Calculated properties

Ba6NiRh intermetallic (R-3)
functional: r²SCAN
enthalpy of formation: -0.07 eV per atom